Simulation summary

Formula  Space group  Case  Theory  Remark  Result
ordered Ga0.25In0.75N  P-43m  -  DFT-PBEsol  without LO-TO splitting  highest Γ-point phonon frequency 596 1/cm
Sc2Ta2Al3  P6/mmm  -0.5% biaxial strain in the (0001) plane  DFT-PBE  -  DOS near EF (about ±0.2 eV) 0.574 states/eV per atom
Li4Ag2ZnSi  R3m  -  DFT-PBEsol  -  computed VBM–CBM gap 0.00 eV
Hf3AlC2  P63/mmc  on the lattice of Ti3AlC2  DFT-PBEsol  -  DOS near EF (about ±0.4 eV) 0.300 states/eV per atom; GH 179.8 GPa; polycrystalline Young's modulus (Hill) 455.7 GPa; elastic stiffness c11 562.4 GPa; elastic stiffness c12 213.1 GPa; elastic stiffness c13 217.1 GPa